TaBO4 [I41/amd] / DFT-HSE06 / net magnetic moment μ 0.0 μ_B/atom
BaSnO2 [P21/c] / r²SCANh / mean atomic volume 20 A^3/atom